| Compound | Case | Method | Remark | Result |
|---|---|---|---|---|
| decomposition of adsorbed CH₃C(C)CHC(C)CH₃ to adsorbed CH₃C(C)CHCCH₃ and adsorbed atomic carbon on the Ru(0001) surface | - | r2SCAN+rVV10//rev-vdW-DF2 | the same calculation in rev-vdW-DF2 missed its lab check | Ea from the adsorbed reactant 1.68 eV |
| gaseous RuF2 | name: ruthenium difluoride | ωB97M-V//ωB97X-D3(BJ) | not checked against measurements | vertical ionisation energy (VIE) 10.50 eV; IE_ad 10.29 eV; vertical EA 1.91 eV; adiabatic electron affinity (EA_a) 2.02 eV; anion vertical electron detachment energy (VEDE) 2.10 eV |
| CH₃C(CH₂)C(CH₂)CH₂ adsorbed on CsCl-type RuSi(110) with Ru/Si termination | - | rev-vdW-DF2 | - | closest C(ads)–Ru(surf) contact 2.26 Å; closest C(ads)–Si(surf) contact 1.95 Å; max. C-C bond length (adsorbate) 1.51 Å |
| In_Nb defect 3.3 Å beneath the Si-terminated (101̄2) surface of NbSi₂ | - | BEEF-vdW on rescaled rev-vdW-DF2 geometries | the same calculation in rev-vdW-DF2 missed its lab check on pure metals | substitution energy of In for Nb (In referenced to gas-phase InH₃ minus 3/2 H₂, Nb to solid Nb) 1.98 eV; seg. energy (ref. like site at depth 4.1 Å, negative favors this site) -0.39 eV |